First-principles data

Task: estimate the GGA-PBEsol result for a neutral Na-on-Hg antisite in rhombohedral NaHgF3 in #161 (40 atoms per supercell) (remark: doubtful).
Answer: net spin moment of the cell 0.359 μB and largest spin moment on one atom 0.020 μB

Q: What does GGA-PBEsol give for the (110) orthorhombic WMo2Ge4Si2 surface in #42 (slab thickness = 8.0 Å)?
A: The calculated band gap is 0.00 eV.

Q: What does vdW-DF-cx give for the (001) orthorhombic Ti5VIr6 surface in #71 (slab thickness = 18.2 Å) (remark: doubtful: it includes the strain energy of another functional's geometry)?
A: The surface energy is 3.19 J/m².

Task: estimate the r²SCAN-L result for a neutral vacancy on the Al sublattice in tetragonal Ag7Al in #123 (32 atoms per supercell).
Answer: density of states within about 0.4 eV of the Fermi level 0.296 states/eV per atom

Q: What does PET-OMat-S (machine-learned potential) give for a sheet of NiSe in P-3m1 (1 layer) (remark: doubtful: it includes the strain energy of another functional's geometry)?
A: The formation energy is -0.25 eV per atom.

Q: What does HSE06 hybrid DFT give for monoclinic YAgSnTe3 in #11?
A: The shortest distance between two atoms is 2.813 Å.

Q: What does HSE06 hybrid DFT give for Te-site Se in rhombohedral Sc2AsTe in #166 (on 1 of 7 sublattice sites)?
A: The density of states within about 0.4 eV of the Fermi level is 0.361 states/eV per atom.

Q: What does r²SCAN+SOC give for the (11-20) surface of Ba2Pd6AlSb in R-3m (10.3 Å film)?
A: The calculated band gap is 0.00 eV.

Task: estimate the r²SCAN+D3(BJ) result for the (110) monoclinic K3BP2 surface in #15 (slab thickness = 18.5 Å) (remark: doubtful: it includes the strain energy of another functional's geometry).
Answer: surface energy 0.35 J/m²

Task: estimate the HSE06 hybrid DFT result for the (110) monoclinic Pt5Ge surface in #12 (slab thickness = 13.4 Å).
Answer: calculated band gap 0.00 eV

Task: estimate the DD-r²SCANH result for Ge substituting for P in Pb3Mn3P2TeO14 in P321 (1 in 4) (remark: not the ground state).
Answer: calculated widest gap near the Fermi level 3.752 eV, calculated gap between filled and empty levels 3.752 eV, net spin moment of the cell 29 μB and largest spin moment on one atom 4.346 μB

Q: What does GGA-PBEsol give for Cr substituting for In in InNbO4 in P2/c (1 in 4)?
A: The substitution energy is -0.28 eV.

Q: What does r2SCAN meta-GGA give for O-site N (site 1 of 3) in monoclinic SrRuP2O8 in #12 (with 3.12% nitrogen)?
A: The net spin moment of the cell is 7 μB and the largest spin moment on one atom is 1.242 μB.

Q: What does GGA-PBEsol give for monoclinic Hf3TiW4As8 in #8?
A: The volume is 17.3 Å³ per atom.

Q: What does r²SCAN+D3(BJ) give for Cl-site Te in trigonal SrH12O6Cl2 in #150 (on 1 of 4 sublattice sites)?
A: The net spin moment of the cell is 1 μB and the largest spin moment on one atom is 0.389 μB.

Task: estimate the DFT-LDA result for orthorhombic Co6Mg3AlSi2 in #71.
Answer: formation energy -0.39 eV per atom